Within HSE06, the complex formed by an O vacancy and N substituting for O (VO–NO) in hexagonal lanthanum sesquioxide (space group P-3m1, no. 164) (charge 0, spin 1/2, on the O site with 6 La at a mean 2.73 Å and the O site with 4 La at a mean 2.39 Å, about Cs symmetry, nucleus: La with 6 O at 2.30 to 2.71 Å, 3.91 Å from the atom with the most spin, mean of 2 alike) (remark: the isotropic part lacks core polarization) is found to have an A_iso(¹³⁹La) of 139 MHz and an anisotropic HF constant b of ¹³⁹La (defined by A∥ = a + 2b) of 23.0 MHz.